HSE06 on r2SCAN geometries gives an O atom (bonded to 4 Zn; 3.76 Å from the defect) at interstitial H (charge +1; as a hydroxyl; nearest metals Zn at 2.4 Å, In at 2.7 Å, In at 2.9 Å, Zn at 2.9 Å and In at 2.9 Å) in amorphous InGaZnO4 (remark: such values missed their lab check; a learned potential made the glass; includes a lasting rearrangement of the glass) a C_Q(¹⁷O) of 5.21 MHz.
HSE06 on r2SCAN geometries gives an O atom (bonded to 2 In and 1 Ga; 2.60 Å from the defect) at interstitial H (charge -1; as H on metal; nearest metals Zn at 1.7 Å, In at 1.8 Å, Ga at 2.8 Å, In at 3.2 Å and Zn at 3.2 Å) in amorphous mixed oxide of indium, gallium and zinc in the atomic proportions 1:3:2 (remark: such values missed their lab check; a learned potential made the glass; the structure isn't a minimum in HSE06; usually not the lowest form at this charge) a C_Q(¹⁷O) of 4.43 MHz.
LAK on r2SCAN geometries gives an O atom (bonded to 1 In and 2 Ga; 3.09 Å from the defect) at interstitial H (charge +1; as a hydroxyl; nearest metals Ga at 2.4 Å, In at 2.7 Å, Ga at 2.8 Å, In at 2.9 Å and In at 3.1 Å) in amorphous In-Ga oxide (In:Ga = 1:1) (remark: such values missed their lab check; a learned potential made the glass; includes a lasting rearrangement of the glass) a C_Q(¹⁷O) of 5.19 MHz.
LAK on r2SCAN geometries gives an O atom (bonded to 4 In; 2.90 Å from the defect) at an O vacancy (charge 0; the missing O was bonded to 3 In and 1 Zn; nearest metals Zn at 1.9 Å, In at 2.0 Å, In at 2.1 Å, In at 2.3 Å and In at 3.7 Å) in amorphous mixed oxide of indium, gallium and zinc in the atomic proportions 4:1:1 (remark: such values missed their lab check; a learned potential made the glass; it may ionize in a larger cell) a C_Q(¹⁷O) of 1.05 MHz.